{"compound": "CsRbPtC2", "space_group": "P3m1", "method": "PBEsol", "incompressibility [GPa]": 39}
{"compound": "CoNi2Cu", "space_group": "#123", "method": "PBEsol", "incompressibility [GPa]": 215}